Simulation summary

- substitutional Al on an Zn site with added H near the amorphous Al2O3/amorphous InGaZn4O7 interface, 6.7 Å into the a-InGaZn4O7 from interface 1: HSE06 hybrid DFT (remark: one site in one model; not checked against measurements) Eb (positive if bound) vs. interstitial H 6.9 Å into amorphous InGaZn4O7, EF at the valence band maximum of amorphous InGaZn4O7 -0.29 eV, binding energy relative to interstitial H 6.9 Å into amorphous InGaZn4O7, bound positive, midgap Fermi level of amorphous InGaZn4O7 -0.29 eV, binding energy of H relative to interstitial H at 6.9 Å into the amorphous InGaZn4O7, positive for bound, EF at the a-InGaZn4O7 CBM -0.29 eV